Y3Ge6N11 (space group P4bm); r²SCANh; formation energy: -0.68 eV/atom
AlNbO3 (space group Pca21); r²SCAN; formation energy: -2.91 eV/atom
Fe₂CrTi₂O₈ (space group Pc, no. 7); r²SCAN+U; formation energy: -2.51 eV/atom
Sc₅As₄S (space group Immm, no. 71); r²SCAN; formation energy: -1.72 eV/atom